* Ga-doped Si (8×10¹⁵ cm⁻³) at +0.35% strain: VASP (PBEsol) binding energy 42.4 meV, rms radius 2.56 nm, freeze-out temperature 105 K